[r2SCAN] tetragonal magnesium acetylide in P4_2/mnm, tetragonal: VB1–VB2 splitting = 0.00 eV
[r2SCAN] LaNiRhGa2 in P4/nmm: DOS at EF = 0.64 per eV per atom
[r2SCAN+U] K2Co(SeO4)2·6H2O Tutton's salt: electric field gradient Vzz at K = 0.62 ×10²¹ V/m², K quadrupolar asymmetry parameter ηQ = 0.78, absolute value of eQV_zz/h at the potassium nucleus = 0.910 MHz, highest ν_NQR(K) = 0.499 MHz, electric field gradient Vzz at Co = 10.2 ×10²¹ V/m², Co quadrupolar asymmetry parameter ηQ = 0.75
[r2SCAN] orthorhombic iron platinum in Pmma, orthorhombic: plasma energy ħω_p = 6.12 eV, root-mean-square Fermi velocity = 6.22 ×10⁵ m/s, ρλ = 10.1 ×10⁻¹⁶ Ω m², plasma frequency along the direction where it is lowest = 5.80 eV, highest plasma frequency ωp in any direction = 6.43 eV, ρ0λ along the best axis = 7.34 ×10⁻¹⁶ Ω m²
[r2SCAN+rVV10] trigonal AgGaP2Se6 in P-31c, trigonal: distance to the convex hull = 6 meV/atom, energy of cohesion = 3.22 eV atom⁻¹, crystallographic density Dx = 5.03 g/cm³ [lab value: AgGaP2Se6 (β, trigonal): density 5.05 g/cm³ (calculated from lattice parameters, X-ray density)]
[r2SCAN+rVV10] CH3ClN4O4 in P21/c: electron density-of-states effective mass = 16 m_0, CB effective density of states at 300 K = 1.6e+21 cm⁻³, energy of the next conduction band above the lowest one = 0.00 eV, mh = 16 m_0, mh* (DOS) = 23 m_0, effective valence band density of states (300 K) = 2.8e+21 cm⁻³
[r2SCAN shifted to the HSE06 gap] trigonal Sr3ZnRu2O9 in P-3m1, trigonal: long-wavelength index of refraction = 2.50, high-frequency relative permittivity = 6.23, refractive index n (λ = 589 nm) = 2.75, Δn(λ → ∞) = 0.028, birefringence at 589 nm = 0.064, direct-transition absorption onset at α = 1 × 10⁴ cm⁻¹ = 2.86 eV
[r2SCAN] tetragonal Ca4PtAg3 in P4/mmm, tetragonal: mean Bader basin volume V_Bader of Ca = 14.4 Å³, mean Bader basin volume V_Bader of Pt = 32.6 Å³, mean Bader basin volume V_Bader of Ag = 33.5 Å³